Calculated properties

Q: What does r²SCAN give for the (010) surface of Sr4Ti5Si4O22 (C2/m) (ending in half a plane of Ti2O12 over Sr4Ti3Si4O10)?
A: The surface energy is 1.33 J/m2.